## CaLu2Ru (P4/mmm)
DFT-PBEsol results
elastic constant C33: 66.29 GPa
elastic constant C44: 24.54 GPa
Drude plasma energy (mean over directions): 3.150 eV
Drude plasma energy (in the basal plane): 2.724 eV
Drude plasma energy (along c): 3.865 eV
resistivity times mean free path, ρλ (mean over directions): 22.59 10⁻¹⁶ Ω m²

## hexagonal CaLuS$_{2}$ (P6$_{3}$/mmc)
DFT-PBEsol results
elastic constant C33: 148.9 GPa
elastic constant C44: 57.91 GPa
Poisson's ratio (Hill average): 0.237
longitudinal speed of sound in a polycrystal: 5.120 km/s
transverse speed of sound in a polycrystal: 3.007 km/s
elastic Debye temperature: 363.4 K

## trigonal Sc$_{2}$ZrN$_{3}$ (P$\bar{3}$m1)
DFT-PBEsol results
elastic constant C33: 449.8 GPa
elastic constant C44: 177.1 GPa
Drude plasma energy (mean over directions): 5.000 eV
Drude plasma energy (in the basal plane): 5.506 eV
resistivity times mean free path, ρλ (mean over directions): 15.88 10⁻¹⁶ Ω m²
resistivity times mean free path, ρλ (in the basal plane): 13.29 10⁻¹⁶ Ω m²

## hexagonal Hf$_{2}$Ti$_{2}$Al$_{3}$ (P6/mmm)
DFT-PBEsol results
elastic constant C33: 234.7 GPa
elastic constant C44: 93.23 GPa
Poisson's ratio (Hill average): 0.198
longitudinal speed of sound in a polycrystal: 5.785 km/s
transverse speed of sound in a polycrystal: 3.549 km/s
elastic Debye temperature: 451.4 K

## tetragonal Ti$_{4}$MoPd$_{3}$ (P4/mmm)
DFT-PBEsol results
elastic constant C33: 235.2 GPa
elastic constant C44: 24.13 GPa
Poisson's ratio (Hill average): 0.415
longitudinal speed of sound in a polycrystal: 5.137 km/s
transverse speed of sound in a polycrystal: 1.962 km/s
elastic Debye temperature: 267.0 K

## rhombohedral CuZn$_{5}$ (R32)
HISS results
elastic constant C33: 177.4 GPa
elastic constant C44: 63.87 GPa
Poisson's ratio (Hill average): 0.264
longitudinal speed of sound in a polycrystal: 4.629 km/s
transverse speed of sound in a polycrystal: 2.620 km/s
elastic Debye temperature: 361.2 K

## rhombohedral Nb$_{4}$Cr (R$\bar{3}$m)
DFT-HSE06 results
elastic constant C33: 229.5 GPa
elastic constant C44: 79.66 GPa
Poisson's ratio (Hill average): 0.379
longitudinal speed of sound in a polycrystal: 5.524 km/s
transverse speed of sound in a polycrystal: 2.441 km/s
elastic Debye temperature: 322.0 K

## hexagonal Re$_{3}$Ru$_{5}$ (P$\bar{6}$m2)
DFT-PBEsol results
elastic constant C33: 719.0 GPa
elastic constant C44: 214.1 GPa
Poisson's ratio (Hill average): 0.254
longitudinal speed of sound in a polycrystal: 6.390 km/s
transverse speed of sound in a polycrystal: 3.672 km/s
elastic Debye temperature: 506.4 K

## tetragonal Ir$_{2}$PdZn$_{4}$ (I4/mmm)
DFT-HSE06 results
elastic constant C33: 254.9 GPa
elastic constant C44: 98.17 GPa
Poisson's ratio (Hill average): 0.293
longitudinal speed of sound in a polycrystal: 4.753 km/s
transverse speed of sound in a polycrystal: 2.573 km/s
elastic Debye temperature: 345.2 K

## In5N3P2 (R-3m)
DFT-PBEsol results
elastic constant C33: 203.7 GPa
elastic constant C44: 63.77 GPa
Poisson's ratio (Hill average): 0.320
longitudinal speed of sound in a polycrystal: 5.112 km/s
transverse speed of sound in a polycrystal: 2.628 km/s
elastic Debye temperature: 351.3 K

## TiTaAlN (P-6m2)
DFT-PBEsol results
elastic constant C33: 338.1 GPa
elastic constant C44: 141.9 GPa
Poisson's ratio (Hill average): 0.245
longitudinal speed of sound in a polycrystal: 6.401 km/s
transverse speed of sound in a polycrystal: 3.721 km/s
elastic Debye temperature: 519.0 K

## Zr2NTe (P63/mmc)
DFT-PBEsol results
elastic constant C33: 270.9 GPa
elastic constant C44: 100.7 GPa
Poisson's ratio (Hill average): 0.260
longitudinal speed of sound in a polycrystal: 5.832 km/s
transverse speed of sound in a polycrystal: 3.323 km/s
elastic Debye temperature: 426.5 K